Calculated properties

NMe3 adsorbed on amorphous SiO2 with 4.1 F per nm², undissociated, 0.69 molecules/nm²; r2SCAN+rVV10 (remark: one small patch, and a learned potential made the glass; the surface is metastable, as it has a lower form); surface preparation energy (distortion to the adsorption geometry) 1.04 eV; adsorbate deformation energy 0.06 eV; interaction energy of the deformed adsorbate and surface -1.74 eV; dispersion component of the adsorption energy from the nonlocal correlation functional -0.24 eV
Ru(EtCp)2 adsorbed on fluorinated α-Al2O3(0001), with 15.3 bridging F per nm², undissociated, 0.73 molecules/nm²; r2SCAN+rVV10; surface preparation energy (distortion to the adsorption geometry) 0.00 eV; adsorbate deformation energy 0.01 eV; interaction energy of the deformed adsorbate and surface -0.62 eV; dispersion component of the adsorption energy from the nonlocal correlation functional -0.50 eV
pyrrole adsorbed on TiN(111), with a full layer of O in the places of the next N, and H on one O in three, undissociated, 1.08 molecules/nm²; r2SCAN+rVV10 (remark: an idealized termination); surface preparation energy (distortion to the adsorption geometry) 0.03 eV; adsorbate deformation energy 0.04 eV; interaction energy of the deformed adsorbate and surface -0.74 eV; dispersion component of the adsorption energy from the nonlocal correlation functional -0.30 eV
adsorbed SiHCl3 on clean Pnma NiSi(010), with b the shortest cell edge, undissociated, 0.89 molecules/nm²; r2SCAN+rVV10 (remark: the thin slab distorts; the surface is metastable, as it has a lower form; at best metastable, as a reacted form is lower in r2SCAN+rVV10); surface preparation energy (distortion to the adsorption geometry) 0.28 eV; adsorbate deformation energy 4.13 eV; interaction energy of the deformed adsorbate and surface -5.89 eV; dispersion component of the adsorption energy from the nonlocal correlation functional -0.47 eV; change in vibrational zero-point energy (ZPE) due to adsorption -0.03 eV; highest-frequency harmonic mode of the adsorbate 1196 cm⁻¹
BuNH2 adsorbed on β-Si3N4(0001) with 6.0 F and 6.0 NH per nm², undissociated, 0.67 molecules/nm²; r2SCAN+rVV10; surface preparation energy (distortion to the adsorption geometry) 0.05 eV; adsorbate deformation energy 0.04 eV; interaction energy of the deformed adsorbate and surface -0.71 eV; dispersion component of the adsorption energy from the nonlocal correlation functional -0.32 eV
AlCl3 adsorbed on Si(111), with one F on each top Si atom, coverage 0.87 per nm², intact; r2SCAN+rVV10 (remark: an idealized termination); surface preparation energy (distortion to the adsorption geometry) 0.09 eV; adsorbate deformation energy 0.13 eV; interaction energy of the deformed adsorbate and surface -0.81 eV; dispersion component of the adsorption energy from the nonlocal correlation functional -0.27 eV; change in vibrational zero-point energy (ZPE) due to adsorption 0.02 eV; highest-frequency harmonic mode of the adsorbate 590 cm⁻¹
NH2 on the bare copper (100) surface, undissociated, 0.99 molecules/nm²; r2SCAN+rVV10; surface preparation energy (distortion to the adsorption geometry) 0.13 eV; adsorbate deformation energy 0.02 eV; interaction energy of the deformed adsorbate and surface -3.02 eV; dispersion component of the adsorption energy from the nonlocal correlation functional -0.14 eV; change in vibrational zero-point energy (ZPE) due to adsorption 0.19 eV; highest-frequency harmonic mode of the adsorbate 3545 cm⁻¹
MgCp2 adsorbed on bare Si0.5Ge0.5(100), with buckled dimers (p(2×2)), coverage 0.82 per nm², intact; r2SCAN+rVV10 (remark: partly dissociated, with a bond stretched by over 18%; one random arrangement of the alloy); surface preparation energy (distortion to the adsorption geometry) 0.88 eV; adsorbate deformation energy 3.43 eV; interaction energy of the deformed adsorbate and surface -6.25 eV; dispersion component of the adsorption energy from the nonlocal correlation functional -0.59 eV
HfI4 adsorbed on bare RuAl(110), coverage 1.00 per nm², intact; r2SCAN+rVV10 (remark: partly dissociated, with a bond stretched by over 18%); surface preparation energy (distortion to the adsorption geometry) 0.41 eV; adsorbate deformation energy 4.59 eV; interaction energy of the deformed adsorbate and surface -10.22 eV; dispersion component of the adsorption energy from the nonlocal correlation functional -1.13 eV; change in vibrational zero-point energy (ZPE) due to adsorption 0.00 eV; highest-frequency harmonic mode of the adsorbate 226 cm⁻¹
O3 on chlorinated monoclinic HfO2(-111) with 2.3 singly coordinated (terminal) and 6.9 bridging Cl per nm², undissociated, 0.76 molecules/nm²; r2SCAN+rVV10 (remark: at best metastable, as a reacted form is lower in r2SCAN+rVV10); surface preparation energy (distortion to the adsorption geometry) 0.01 eV; adsorbate deformation energy 0.00 eV; interaction energy of the deformed adsorbate and surface -0.28 eV; dispersion component of the adsorption energy from the nonlocal correlation functional -0.15 eV; change in vibrational zero-point energy (ZPE) due to adsorption 0.03 eV; highest-frequency harmonic mode of the adsorbate 1226 cm⁻¹
HCl/anatase TiO2(101) adsorption system with a bare substrate, undissociated, 0.86 molecules/nm²; r2SCAN+rVV10; surface preparation energy (distortion to the adsorption geometry) 0.13 eV; adsorbate deformation energy 0.03 eV; interaction energy of the deformed adsorbate and surface -0.75 eV; dispersion component of the adsorption energy from the nonlocal correlation functional -0.15 eV; change in vibrational zero-point energy (ZPE) due to adsorption 0.06 eV; highest-frequency harmonic mode of the adsorbate 2360 cm⁻¹
tBuNH2 adsorbed on bare CoSi2(111), ending in a Si-Co-Si trilayer, undissociated, 0.91 molecules/nm²; r2SCAN+rVV10; surface preparation energy (distortion to the adsorption geometry) 0.07 eV; adsorbate deformation energy 0.09 eV; interaction energy of the deformed adsorbate and surface -1.64 eV; dispersion component of the adsorption energy from the nonlocal correlation functional -0.40 eV
Hf(OMe)4 adsorbed on W(110), with half a layer of O in threefold hollows (2×1), undissociated, 0.88 molecules/nm²; r2SCAN+rVV10; surface preparation energy (distortion to the adsorption geometry) 0.73 eV; adsorbate deformation energy 2.29 eV; interaction energy of the deformed adsorbate and surface -5.61 eV; dispersion component of the adsorption energy from the nonlocal correlation functional -0.99 eV
pyridine adsorbed on bare NiAl(110), undissociated, 1.08 molecules/nm²; r2SCAN+rVV10; surface preparation energy (distortion to the adsorption geometry) 0.11 eV; adsorbate deformation energy 0.03 eV; interaction energy of the deformed adsorbate and surface -1.28 eV; dispersion component of the adsorption energy from the nonlocal correlation functional -0.30 eV
Mo(CO)6 adsorbed on Co(0001), with a full layer of H in fcc hollows, coverage 1.19 per nm², intact; r2SCAN+rVV10; surface preparation energy (distortion to the adsorption geometry) 0.00 eV; adsorbate deformation energy 0.01 eV; interaction energy of the deformed adsorbate and surface -0.45 eV; dispersion component of the adsorption energy from the nonlocal correlation functional -0.40 eV